Simulation summary

When In2O3 (Ia-3) doped with iodine to 4.8×10²⁰ cm⁻³ (1.04% of the oxygen sites) (periodic array of neutral dopants, at the undoped r2SCAN lattice, no spin-orbit coupling) is calculated with r²SCAN (remark: not checked against measurements), the calculated mean energy of the lowest impurity band in the gap (above the valence band edge) is 0.07 eV, the calculated bottom of the lowest impurity band in the gap (above the valence band edge) is 0.05 eV, the calculated top of the lowest impurity band in the gap (above the valence band edge) is 0.090 eV, the filling of the lowest impurity band in the gap is 100 %, the share on I of the lowest impurity band in the gap is 16 % and the share on I's neighbors of the lowest impurity band in the gap is 3 %.
We ran HSE06 on r2SCAN geometries on Mg-doped 4H-SiC (P6₃mc, 3.0×10²¹ cm⁻³, 6.25% of C sites substituted) (periodic array of neutral dopants, site beside 4 Si (quasi-cubic), at the undoped r2SCAN lattice, site symmetry 1, no spin-orbit coupling) (remark: not checked against measurements; the structure may be peculiar to so small a cell; another form is close in energy, and other methods may prefer it) and found that its calculated mean energy of the lowest impurity band in the gap (above the valence band edge) is 1.15 eV, its calculated bottom of the lowest impurity band in the gap (above the valence band edge) is 0.79 eV, its calculated top of the lowest impurity band in the gap (above the valence band edge) is 1.53 eV, its filling of the lowest impurity band in the gap is 100 %, its share on Mg of the lowest impurity band in the gap is 5 % and its share on Mg's neighbors of the lowest impurity band in the gap is 51 %.